DFT results

BEEF-vdW gives tetragonal Mo4Nb3W [P4/mmm] a density of states within about 0.4 eV of the Fermi energy of 0.602 states/eV per atom.
MS0 gives a neutral missing Te atom in tetragonal Pd6TaTe [P4/mmm] (periodic cell with 32 atoms) a density of states within about 0.4 eV of the Fermi energy of 0.496 states/eV per atom.
rev-vdW-DF2 gives monoclinic Nb2Se5Te [Pm] a density of states within about 0.4 eV of the Fermi energy of 0.391 states/eV per atom.
WC gives CHf2Se MAX phase a density of states within about 0.4 eV of the Fermi energy of 0.215 states/eV per atom.
r2SCAN predicts that a neutral Sn vacancy in Zr4AuSnC2 [P-6m2] (32-atom cell) has a density of states within about 0.4 eV of the Fermi energy of 0.621 states/eV per atom.
r2SCAN predicts that a neutral Bi-on-Cu antisite in tetragonal Bi2CaCu2O4Se2 [I4/mmm] (periodic cell with 33 atoms) has a density of states within about 0.4 eV of the Fermi energy of 0.400 states/eV per atom.
PBEsol predicts that Zr6FeAl2 [P-62m] has a density of states within about 0.4 eV of the Fermi energy of 1.050 states/eV per atom.
HSE06 gives a Co-on-Ni substitution in triclinic Ni2ScZn10 [P-1] (substitution level 1/4) a density of states within about 0.4 eV of the Fermi energy of 0.327 states/eV per atom.
r2SCAN+rVV10 gives Zn substituting for Ag (13-fold site) in Ag2Cu3 [P4/nmm] (1 in 16) a density of states within about 0.4 eV of the Fermi energy of 0.282 states/eV per atom.
PBEsol gives a neutral Al self-interstitial in tetragonal Al2AuCaPt [P4/nmm] (periodic cell with 30 atoms) a density of states within about 0.4 eV of the Fermi energy of 0.439 states/eV per atom.
LDA gives a neutral Y vacancy in YScAsSe [R3m] (52-atom cell) a density of states within about 0.4 eV of the Fermi energy of 0.419 states/eV per atom.
LDA gives a Bi-on-Ru substitution in pyrite-type ruthenium oxide (with 12.5% bismuth) a density of states within about 0.4 eV of the Fermi energy of 0.591 states/eV per atom.